At the PBE+D3(BJ) level, CuPt-ordered GaInSb2 (R3m) shows a heat of formation of -0.07 eV atom⁻¹.